First-principles data

## In3AlSbP2As (Ima2), +1% biaxial strain in the (001) plane
DFT-PBEsol results
energy relative to the unstrained cell: 1.296 meV/atom
mean in-plane stress, positive in tension: 0.777 GPa

## HfMn2As2 (hafnium manganese arsenide) (I4/mmm, No. 139), biaxially strained by +1% in the (110) plane
PET-OMat-S (machine-learned potential) results
energy relative to the unstrained cell: 1.959 meV/atom
mean in-plane stress, positive in tension: 1.851 GPa

## Nb3Mo13 intermetallic (Amm2, No. 38), biaxially strained by -1.6% in the (001) plane
CHGNet 0.3.0 (machine-learned potential) results
energy relative to the unstrained cell: 4.399 meV/atom
mean in-plane stress, positive in tension: -2.954 GPa

## Cu2SiSe3 (Cc, No. 9), biaxially strained by +0.75% in the (010) plane
DFT-PBEsol results
energy relative to the unstrained cell: 0.861 meV/atom
mean in-plane stress, positive in tension: 0.952 GPa

## MgZnMo2O8 (P2), +0.75% shear strain between [010] and [001]
DFT-PBEsol results
energy relative to the unstrained cell: 0.099 meV/atom
shear stress: 0.400 GPa

## Co2Al5 intermetallic (P6_3/mmc, No. 194), +1.6% biaxial strain in (11-20), no Poisson relaxation
SevenNet-0 (machine-learned potential) results
energy relative to the unstrained cell: 4.859 meV/atom
mean in-plane stress, positive in tension: 3.427 GPa

## ordered InP0.5As0.5 (Pm, No. 6), biaxially strained by +1% in the (100) plane
PET-OMAD-S (machine-learned potential) results
energy relative to the unstrained cell: 1.804 meV/atom
mean in-plane stress, positive in tension: 1.061 GPa

## In4SbSe3 (I4/mmm), -1% biaxial strain in the (001) plane
PET-OMAD-S (machine-learned potential) results
energy relative to the unstrained cell: 1.881 meV/atom
mean in-plane stress, positive in tension: -1.230 GPa

## SnPtO4 (tin platinum oxide) (Cmmm, No. 65), biaxially strained by -0.75% in the (100) plane
r2SCAN+D3(BJ) results
energy relative to the unstrained cell: 2.508 meV/atom
mean in-plane stress, positive in tension: -4.770 GPa

## GeAs4STe6 (P-3m1, No. 164), +1.5% biaxial strain in (0001), no Poisson relaxation
rev-vdW-DF2 results
energy relative to the unstrained cell: 4.326 meV/atom
mean in-plane stress, positive in tension: 1.693 GPa

## Y3GaSe4S2 (P1), +3.6% biaxial strain in the (001) plane
DFT-r2SCAN results
energy relative to the unstrained cell: 19.11 meV/atom
mean in-plane stress, positive in tension: 3.277 GPa

## epsilon carbide (Fe3C), biaxially strained by -1.5% in the (0001) plane
PET-OMat-S (machine-learned potential) results
energy relative to the unstrained cell: 4.213 meV/atom
mean in-plane stress, positive in tension: -4.519 GPa

## MnNi5 intermetallic (P-62m, No. 189), -2.25% biaxial strain in (0001), no Poisson relaxation
DFT-r2SCAN results
remark: doubtful
energy relative to the unstrained cell: 17.35 meV/atom
mean in-plane stress, positive in tension: -12.02 GPa

## beta-Ta2N, uniaxially strained by -2.4% along [1-100]
HSE12 results
remark: doubtful
energy relative to the unstrained cell: 9.753 meV/atom

## AuIn2SnBi intermetallic (P3m1, No. 156), biaxially strained by -1.5% in the (0001) plane
PET-OMat-S (machine-learned potential) results
energy relative to the unstrained cell: 1.902 meV/atom
mean in-plane stress, positive in tension: -0.713 GPa

## ordered Hg0.5Zn0.5S0.75Te0.25 (R3m, No. 160), +1% biaxial strain in (11-20), no Poisson relaxation
DFT-r2SCAN results
energy relative to the unstrained cell: 1.730 meV/atom
mean in-plane stress, positive in tension: 1.298 GPa

## AgCuHgGeTe4 (I-4, No. 82), uniaxially strained by -0.8% along [110]
DFT-r2SCAN results
energy relative to the unstrained cell: 0.281 meV/atom
uniaxial stress, positive in tension: -0.367 GPa

## Zr3AlO (zirconium aluminum oxide) (Cmcm, No. 63), +1.5% biaxial strain in (001), no Poisson relaxation
SevenNet-l3i5 (machine-learned potential) results
energy relative to the unstrained cell: 7.339 meV/atom
mean in-plane stress, positive in tension: 4.347 GPa

## CuAl6 intermetallic (I4/mmm, No. 139), biaxially strained by -1.5% in the (001) plane
EAM (force field) results
energy relative to the unstrained cell: 2.643 meV/atom
mean in-plane stress, positive in tension: -1.952 GPa

## SnGeSSe (P21/m), +1% biaxial strain in the (001) plane
r2SCAN+rVV10 results
energy relative to the unstrained cell: 1.109 meV/atom
mean in-plane stress, positive in tension: 0.822 GPa

## ordered Ga0.5Al1.5NP (P3m1, No. 156), +1.5% biaxial strain in (11-20), no Poisson relaxation
OFR2 results
energy relative to the unstrained cell: 5.820 meV/atom
mean in-plane stress, positive in tension: 3.962 GPa

## ordered Hf0.5Ti0.5S1.5Se0.5 (Pm, No. 6), biaxially strained by +0.5% in the (100) plane
r2SCAN+D3(BJ) results
energy relative to the unstrained cell: 0.485 meV/atom
mean in-plane stress, positive in tension: 0.858 GPa

## AgCuAu3Sn3 intermetallic (P3m1, No. 156), biaxially strained by -3% in the (10-10) plane
DFT-PBEsol results
remark: doubtful
energy relative to the unstrained cell: 8.447 meV/atom

## CaPd4O8 (calcium palladium oxide) (R-3m, No. 166), biaxially strained by -1.5% in the (0001) plane
BEEF-vdW results
energy relative to the unstrained cell: 4.145 meV/atom
mean in-plane stress, positive in tension: -3.084 GPa

## Ga5AlP2As4 (Pmm2, No. 25), [010]–[001] shear strain: +3.6%
GFN1-xTB (tight binding) results
energy relative to the unstrained cell: 3.478 meV/atom
shear stress: 1.421 GPa

## Rh2RuAl4 intermetallic (R3m, No. 160), biaxially strained by +1% in the (0001) plane
DFT-PBEsol results
energy relative to the unstrained cell: 2.738 meV/atom
mean in-plane stress, positive in tension: 3.035 GPa

## Ba2Lu2O5 (barium lutetium oxide) (Ima2, No. 46), +1.5% biaxial strain in (100), no Poisson relaxation
MACE-MPA-0 (machine-learned potential) results
energy relative to the unstrained cell: 5.112 meV/atom
mean in-plane stress, positive in tension: 2.904 GPa

## YAsTe (Pnma, No. 62), [001]–[100] shear strain: +4.5%
LAK results
remark: doubtful: the cells may differ in a second way, such as a distortion that only some of them made, so their differences needn't come from the stated change
energy relative to the unstrained cell: 2.767 meV/atom
shear stress: 1.033 GPa

## La2Ir3CuGa4 intermetallic (P-4m2, No. 115), biaxially strained by -2% in the (110) plane
HSEsol results
remark: doubtful
energy relative to the unstrained cell: 1.318 meV/atom

## InBPSb (P3m1, No. 156), uniaxially strained by -3.6% along [1-100]
DFT-r2SCAN results
energy relative to the unstrained cell: 12.51 meV/atom
uniaxial stress, positive in tension: -4.994 GPa

## Zr5Al3 intermetallic (I4/mcm, No. 140), uniaxially strained by -1.5% along [001]
MACE-MPA-0 (machine-learned potential) results
energy relative to the unstrained cell: 1.913 meV/atom
uniaxial stress, positive in tension: -1.974 GPa

## Pd3S (palladium sulfide) (Cmcm, No. 63), +2% biaxial strain in (010), no Poisson relaxation
MACE-MPA-0 (machine-learned potential) results
energy relative to the unstrained cell: 8.115 meV/atom
mean in-plane stress, positive in tension: 3.775 GPa